amorphous InGaZnO4, O atom (bonded to 1 In and 2 Zn; 3.58 Å from the defect) at an O vacancy (charge 0; the missing O was bonded to 2 Ga and 2 Zn; nearest metals Ga at 1.4 Å, Zn at 1.6 Å, Zn at 2.3 Å, Ga at 2.4 Å and Zn at 3.5 Å) by HSE06 on r²SCAN geometries (remark: such values missed their lab check; a learned potential made the glass) -> C_Q (e²qQ/h) of ¹⁷O 4.90 MHz